* CaO₂P₂Sc₂Sr in Pm, #6: HSE (remark: doubtful: the cell and its end members may not have kept one structure) energy of mixing from SrScPO and CaScPO in the Pmc21 structure 24.77 meV/atom